{"compound": "elementary step SiH4* → SiH3* + H* on the Si termination of Mo3Si(110) at 7.4 nm⁻² Br precoverage", "system": "periodic surface cell of 1.35 square nanometres", "method": "harmonic transition-state theory on rev-vdW-DF2", "remark": "this method missed its lab check on clean surfaces' barriers; the layer rearranges into a higher form than its reference, and a lower one may exist; an adsorbed state may be short-lived", "log10 of the site-normalized backward rate constant in s⁻¹ at unit coverages, 300 °C": 10.3}